Computed values

compound  symmetry  system  method  remark  WF [eV]
La₃Pd₃Ge  -  film with its surfaces parallel to the (010) planes, roughly 9 angstroms thick, using the ordered phase's crystallographic axes  HSE06  -  3.28
Ti2Ga3  P4/m  (110) surface, 17.6 Å film  HSE06  -  3.68
Ti2CrZn  P4/mmm  (110) surface, 10.8 Å film  TM  -  4.52
IrPd₂Zn₅(100) surface  I4/mmm  7.8 Å slab  HSE06  -  4.39
Hf2TaSi2  -  (100) film, about 14 Å thick (on the ordered crystal's own axes), with Ti for the outermost Hf  r2SCAN  doubtful  4.19
Sr₈Ca(101) surface  I4/mmm  10.6 Å slab  HSE06  -  2.46
Hf₃Se₄(110) surface  C2/m  13.7 Å slab  r2SCAN  -  4.13
Sc₅Ru₄In(101) surface  P4/mmm  12.6 Å slab  HSE06  -  3.62